## ScAuSn (Pnma)
HSEsol results
remark: doubtful: it includes the strain energy of another functional's geometry
relative energy E_rel (reference: P-62m structure): 16.53 meV/atom

## cubic HfIrSn (F-43m)
DFT-LDA results
remark: doubtful: it includes the strain energy of another functional's geometry
relative energy E_rel (reference: P-62m structure): 9.67 meV/atom

## hexagonal KS (P63/mmc), wurtzite-type initial configuration
PET-OMat-S (machine-learned potential) results
relative energy E_rel (reference: P-62m structure): 646.6 meV/atom

## tetragonal Ca2In (I4/mmm)
optB88-vdW results
remark: doubtful: it includes the strain energy of another functional's geometry
relative energy E_rel (reference: P-62m structure): 47.50 meV/atom

## hexagonal CoGeTi (P63mc)
WC results
remark: doubtful: it includes the strain energy of another functional's geometry
relative energy E_rel (reference: P-62m structure): 32.39 meV/atom

## MgYPd (Pnma)
LDA (VWN) results
remark: doubtful: it includes the strain energy of another functional's geometry
relative energy E_rel (reference: P-62m structure): 3.79 meV/atom

## cubic AsCoNi (F-43m)
HSE06 hybrid DFT results
remark: doubtful: it includes the strain energy of another functional's geometry
relative energy E_rel (reference: P-62m structure): 42.84 meV/atom